Compound & Case & Method & Remark & C_Q (e²qQ/h) of ⁶⁷Zn [MHz] \\
\hline
melt-quenched amorphous InGaZnO4 (quench rate 270 K/ps) & Zn atom (bonded to 4 O at 1.98 to 2.01 Å), quenched structure 7, no defects & r²SCAN with semicore states & such values missed their lab check; a learned potential made the glass & -5.3 \\